DFT results

Ra2SrCa (F-43m) / PBEsol / ρ$_{calc}$: 4.42 g cm⁻³ / density of states at the Fermi level: 1.60 per eV per atom
VAuO$_{3}$ (C2/m) / r2SCAN+rVV10 / ρ$_{calc}$: 6.97 g cm⁻³ / energy above the convex hull of competing phases: 100 meV per atom / cohesive energy per atom: 5.14 eV atom⁻¹
PdK$_{3}$F$_{5}$ (C2/m) / r2SCAN+rVV10 / ρ$_{calc}$: 3.30 g cm⁻³ / energy above the convex hull of competing phases: 14 meV per atom / cohesive energy per atom: 3.81 eV atom⁻¹
InIr$_{3}$Tb$_{2}$ (R$\bar{3}$m) / r2SCAN / ρ$_{calc}$: 14.63 g cm⁻³ / energy above the convex hull of competing phases: 127 meV per atom / density of states at the Fermi level: 0.60 per eV per atom
LaBaTlCl$_{6}$ (P$\bar{6}$) / r2SCAN+rVV10 / ρ$_{calc}$: 4.73 g cm⁻³ / cohesive energy per atom: 4.43 eV atom⁻¹
SnPdMg (P6$_{3}$mc) / r2SCAN / ρ$_{calc}$: 7.03 g cm⁻³ / energy above the convex hull of competing phases: 90 meV per atom / cohesive energy per atom: 3.48 eV atom⁻¹ / density of states at the Fermi level: 0.35 per eV per atom
β-Zn$_{2}$BaAs$_{2}$ / r2SCAN / ρ$_{calc}$: 6.02 g cm⁻³ / energy above the convex hull of competing phases: 28 meV per atom / cohesive energy per atom: 2.96 eV atom⁻¹ / density of states at the Fermi level: 0.01 per eV per atom
Ag$_{3}$BaSb$_{2}$ (P$\bar{3}$m1) / r2SCAN / ρ$_{calc}$: 7.47 g cm⁻³ / energy above the convex hull of competing phases: 81 meV per atom / cohesive energy per atom: 3.02 eV atom⁻¹ / density of states at the Fermi level: 0.53 per eV per atom
VTi$_{2}$CaNaSiO$_{10}$ (C2) / r2SCAN / ρ$_{calc}$: 3.46 g cm⁻³ / cohesive energy per atom: 6.21 eV atom⁻¹
Nb2GeB2 (P-6m2) / r2SCAN / ρ$_{calc}$: 7.52 g cm⁻³ / energy above the convex hull of competing phases: 20 meV per atom / cohesive energy per atom: 6.49 eV atom⁻¹ / density of states at the Fermi level: 0.36 per eV per atom
α-SnSe (Pnma) / rev-vdW-DF2 / ρ$_{calc}$: 6.02 g cm⁻³ / energy above the convex hull of competing phases: -93 meV per atom; vs observed: density 6.179 g/cm³
Cu$_{2}$BrCl (R$\bar{3}$m) / r2SCAN / ρ$_{calc}$: 5.66 g cm⁻³ / energy above the convex hull of competing phases: 204 meV per atom / cohesive energy per atom: 2.89 eV atom⁻¹
SnAlCa (P3m1) / r2SCAN / ρ$_{calc}$: 3.86 g cm⁻³ / energy above the convex hull of competing phases: 86 meV per atom / cohesive energy per atom: 3.39 eV atom⁻¹ / density of states at the Fermi level: 0.32 per eV per atom
Co$_{2}$LaGe$_{2}$ (I4/mmm) / r2SCAN / ρ$_{calc}$: 7.69 g cm⁻³ / energy above the convex hull of competing phases: -19 meV per atom / cohesive energy per atom: 4.76 eV atom⁻¹ / density of states at the Fermi level: 0.61 per eV per atom
OsWSi (Pnma) / r2SCAN / ρ$_{calc}$: 15.75 g cm⁻³ / energy above the convex hull of competing phases: 99 meV per atom / cohesive energy per atom: 7.08 eV atom⁻¹ / density of states at the Fermi level: 0.45 per eV per atom
Pb$_{2}$SrSb$_{2}$ (P$\bar{3}$m1) / r2SCAN / ρ$_{calc}$: 6.72 g cm⁻³ / energy above the convex hull of competing phases: 18 meV per atom / cohesive energy per atom: 3.06 eV atom⁻¹
ZrHfSiBr$_{2}$ (P3m1) / r2SCAN+rVV10 / ρ$_{calc}$: 6.41 g cm⁻³ / cohesive energy per atom: 5.26 eV atom⁻¹ / density of states at the Fermi level: 0.35 per eV per atom
Rh$_{3}$Tc$_{2}$Li (Amm2) / r2SCAN / ρ$_{calc}$: 10.40 g cm⁻³ / energy above the convex hull of competing phases: 112 meV per atom / cohesive energy per atom: 5.15 eV atom⁻¹ / density of states at the Fermi level: 0.73 per eV per atom
CsCl-type RbI (Pm-3m) / r2SCAN+rVV10 / ρ$_{calc}$: 4.23 g cm⁻³ / energy above the convex hull of competing phases: -281 meV per atom / cohesive energy per atom: 2.85 eV atom⁻¹; vs observed: RbI (Fm-3m): density 3.48 g/cm³, cohesive energy 2.7 eV per atom
Bi$_{3}$Tl$_{4}$Cs (R$\bar{3}$m) / r2SCAN / ρ$_{calc}$: 8.64 g cm⁻³ / energy above the convex hull of competing phases: 72 meV per atom / cohesive energy per atom: 2.09 eV atom⁻¹ / density of states at the Fermi level: 0.35 per eV per atom
orthorhombic potassium tetrathioantimonate / r2SCAN+rVV10 / ρ$_{calc}$: 2.69 g cm⁻³ / energy above the convex hull of competing phases: -42 meV per atom / cohesive energy per atom: 3.31 eV atom⁻¹
ZnRuLu$_{2}$ (P4/mmm) / r2SCAN / ρ$_{calc}$: 11.02 g cm⁻³ / energy above the convex hull of competing phases: 28 meV per atom / cohesive energy per atom: 4.57 eV atom⁻¹ / density of states at the Fermi level: 0.62 per eV per atom
Na$_{2}$RbAs (Fm$\bar{3}$m) / r2SCAN / ρ$_{calc}$: 3.26 g cm⁻³ / energy above the convex hull of competing phases: 43 meV per atom / cohesive energy per atom: 1.91 eV atom⁻¹
Na$_{5}$As$_{2}$H (I4$_{1}$md) / r2SCAN / ρ$_{calc}$: 2.51 g cm⁻³ / energy above the convex hull of competing phases: 26 meV per atom / cohesive energy per atom: 2.15 eV atom⁻¹
LaNaGeI$_{6}$ (P312) / r2SCAN+rVV10 / ρ$_{calc}$: 4.59 g cm⁻³ / energy above the convex hull of competing phases: 29 meV per atom / cohesive energy per atom: 3.18 eV atom⁻¹
Na3In5Si8O24 (C2) / r2SCAN+rVV10 / ρ$_{calc}$: 4.40 g cm⁻³ / energy above the convex hull of competing phases: 41 meV per atom / cohesive energy per atom: 5.68 eV atom⁻¹
RbZnPO$_{4}$ (rubidium zinc phosphate) (P2$_{1}$) / r2SCAN+rVV10 / ρ$_{calc}$: 3.92 g cm⁻³ / energy above the convex hull of competing phases: -65 meV per atom / cohesive energy per atom: 4.84 eV atom⁻¹
Cs3Li2GeAs3 (R32) / r2SCAN+rVV10 / ρ$_{calc}$: 4.17 g cm⁻³ / cohesive energy per atom: 2.70 eV atom⁻¹
LiTcO3 (Pm-3m) / r2SCAN / ρ$_{calc}$: 4.58 g cm⁻³ / cohesive energy per atom: 4.95 eV atom⁻¹ / density of states at the Fermi level: 0.247 per eV per atom
hexagonal KSF (P6$_{3}$mc) / r2SCAN / ρ$_{calc}$: 2.95 g cm⁻³ / energy above the convex hull of competing phases: -73 meV per atom / cohesive energy per atom: 4.71 eV atom⁻¹; vs observed: K2SiF6 (hieratite, Fm-3m): density 2.75 g/cm³
BaAl$_{2}$Si$_{2}$O$_{8}$ (barium aluminum silicate) (R$\bar{3}$) / r2SCAN / ρ$_{calc}$: 3.98 g cm⁻³ / energy above the convex hull of competing phases: 59 meV per atom / cohesive energy per atom: 6.39 eV atom⁻¹; vs observed: BaAl2Si2O8 (celsian, C2/c): density 3.35 g/cm³
Mo$_{2}$InS$_{4}$ (R$\bar{3}$m) / r2SCAN / ρ$_{calc}$: 5.22 g cm⁻³ / energy above the convex hull of competing phases: 40 meV per atom / cohesive energy per atom: 4.44 eV atom⁻¹ / density of states at the Fermi level: 0.47 per eV per atom